{"formula": "tetragonal NiAs₂O₄", "sg": "P4₂/mbc", "xc": "r2SCAN", "total magnetic moment per atom [μ_B/atom]": 0.00}
{"formula": "triclinic Zr₄Ta₄N₁₁", "sg": "P1̄", "xc": "r2SCAN", "total magnetic moment per atom [μ_B/atom]": 0.00}
{"formula": "orthorhombic CsGa₃Zr₃Te₃", "sg": "Immm", "xc": "r2SCAN+rVV10", "total magnetic moment per atom [μ_B/atom]": 0.00}
{"formula": "monoclinic LaBi₃S₈", "sg": "Cm", "xc": "vdW-DF-cx", "total magnetic moment per atom [μ_B/atom]": 0.00}
{"formula": "cubic ZrMnNi₄", "sg": "F4̄3m", "xc": "r2SCAN", "total magnetic moment per atom [μ_B/atom]": 0.85}
{"formula": "tetragonal Ta₄MoS₂", "sg": "I4/mmm", "xc": "r2SCAN+rVV10", "total magnetic moment per atom [μ_B/atom]": 0.00}
{"formula": "NaCa6LaCd7As6Se6", "sg": "Pm", "xc": "r2SCAN+rVV10", "total magnetic moment per atom [μ_B/atom]": 0.00}
{"formula": "monoclinic Gd₃BiO₃", "sg": "C2/m", "xc": "r2SCAN", "total magnetic moment per atom [μ_B/atom]": 0.00}
{"formula": "BiO2", "sg": "C2/c", "xc": "r2SCAN+rVV10", "total magnetic moment per atom [μ_B/atom]": 0.00}
{"formula": "CaTeO4", "sg": "P2/c", "xc": "r2SCAN", "total magnetic moment per atom [μ_B/atom]": 0.00}
{"formula": "trigonal K₂Sc₆Se₃S₆", "sg": "P3̄1m", "xc": "r2SCAN", "total magnetic moment per atom [μ_B/atom]": 0.00}
{"formula": "tetragonal BaMn₃Co₈Ge₃As₂", "sg": "P4/mmm", "xc": "r2SCAN", "remark": "the magnetic order is undecided", "total magnetic moment per atom [μ_B/atom]": 0.00}
{"formula": "monoclinic Gd₄Ti₃O₁₂", "sg": "P2₁/c", "xc": "r2SCAN", "remark": "the magnetic order is undecided", "total magnetic moment per atom [μ_B/atom]": 0.00}
{"formula": "tetragonal CsCaIBr₂", "sg": "I4/mcm", "xc": "r2SCAN0", "total magnetic moment per atom [μ_B/atom]": 0.00}
{"formula": "orthorhombic Zn₃Sn₃Sb₆O₁₆", "sg": "Pccm", "xc": "r2SCAN", "total magnetic moment per atom [μ_B/atom]": 0.00}
{"formula": "monoclinic KPtAsS₂", "sg": "P2₁", "xc": "rev-vdW-DF2", "total magnetic moment per atom [μ_B/atom]": 0.00}